First-principles data

When the reaction O-H* + Ru(tmm)(CO)3 → O-Ru(CO)3(tmm·H)* (Ru(tmm)(CO)3 = tricarbonyl(trimethylenemethane)ruthenium) at a full inhibitor layer of (dimethylamino)trimethylsilane (bound by SiMe3(NMe2) + H* → SiC3H9* + C2H7N; 2.5 per nm²) on (101) face of α-cristobalite (SiO2) bearing 4.9 single silanol groups per square nanometer (in-plane cell area 1.63 nm², pressure of the gas 10 Pa) is calculated with transition-state theory on rev-vdW-DF2//r²SCAN+rVV10 (remark: not checked against measurements; from a constrained structure, not a true saddle; the product can fall back, so it assumes a further step that takes 1 s; with estimated vibrations), the log10 of the net rate per site in s⁻¹, ignoring competing reactions (150 °C) is -29.4, the log10 of the net rate per site in s⁻¹, ignoring competing reactions (250 °C) is -26.5 and the log10 of the net rate per site in s⁻¹, ignoring competing reactions (350 °C) is -24.5.
When the reaction [C5H7O2]* + Hf(MeCp)2Me2 → Me* + [C5H7O2]Hf(MeCp)2Me* (Hf(MeCp)2Me2 = dimethylbis(methylcyclopentadienyl)hafnium) at a full inhibitor layer of acetylacetone (enol) (bound by Hacac + OH* → C5H7O2* + H2O; 3.3 per nm²) on a-HfO2 with a surface OH coverage of 6.7 per nm² (in-plane cell area 1.19 nm², pressure of the gas 10 Pa) is calculated with transition-state theory on r²SCAN+rVV10 (remark: not checked against measurements; from a constrained structure, not a true saddle; one patch of a glass that a learned potential made; with estimated vibrations), the Arrhenius activation energy of the reaction from the adsorbed state (250 °C) is 2.91 eV, the log10 of the prefactor of the reaction from the adsorbed state in s⁻¹ (250 °C) is 11.3, the log10 of the rate constant of the reaction from the adsorbed state in s⁻¹ (250 °C) is -16.7 and the log10 of the reaction probability per collision (250 °C) is -29.4.
We ran transition-state theory on rev-vdW-DF2//r²SCAN+rVV10 on the reaction GaCl3 → GaCl2* + Cl* at a full inhibitor layer of aniline (bound by aniline → C6H6N* + ½ H2; 4.5 per nm²) on clean TiN(100) (in-plane cell area 1.78 nm², pressure of the gas 10 Pa) (remark: not checked against measurements; from a constrained structure, not a true saddle; its electronic state is in doubt; other bonds change too; the top may be a constrained point on the way into the layer; with estimated vibrations) and found that its log10 of the rate constant of the reaction from the adsorbed state in s⁻¹ (250 °C) is 1.7.